Within harmonic transition-state theory on RPBE//rev-vdW-DF2, Cp(ads) + O(ads) → cyclo[CCHCHCHCH](ads) + OH(ads) on the Mo(321) surface is found to have a log10 of the forward rate constant in s⁻¹ at 200 °C, per site at unit coverages of 2.3, a log10 of the forward rate constant in s⁻¹ at 300 °C, per site at unit coverages of 4.1, a log10 of the forward rate constant in s⁻¹ at 400 °C, per site at unit coverages of 5.4 and a log10 of the reverse rate constant in s⁻¹ at 300 °C, per site at unit coverages of 7.5.
Within harmonic transition-state theory on RPBE//rev-vdW-DF2, CH3C(CH)OH* dissociation to CH3C(C)OH* + H* at the (0001) surface of ruthenium is found to have a log₁₀ of the forward rate constant k_f (s⁻¹) at 200 °C of 13.0, a log₁₀ of the forward rate constant k_f (s⁻¹) at 300 °C of 13.1, a log₁₀ of the forward rate constant k_f (s⁻¹) at 400 °C of 13.1 and a log10 of the reverse rate constant in s⁻¹ at 300 °C, per site at unit coverages of 5.9.